DFT results

Compound & Space group & observed & Theory & Remark & Result \\
\hline
ZnGaAsS & R3m & - & the study of doping limits (r2SCAN, against HSE06's band edges) & - & p-type pinning energy relative to the VBM -0.33 eV; n-type Fermi-level pinning position below the conduction band edge 0.38 eV \\
TiS (titanium monosulfide) & P4/nmm, #129 & TiS (P63/mmc): density = 4.57 g/cm³ (x-ray) & DFT (r2SCAN) & - & density ρ 4.10 g cm⁻³; ΔE vs. competing phases 170 meV/atom; atomization energy per atom 5.30 eV per atom; DOS at the Fermi level 0.67 per eV per atom \\
TmAuMo2O8 & Pmmn, #59 & - & hybrid DFT (HSE06) & 4f moments left out & magnetic moment 0.0 μB per atom \\
Cu2ZnAl & Pmm2, #25 & - & DFT (r2SCAN) & - & magnetic moment 0.0 μB per atom \\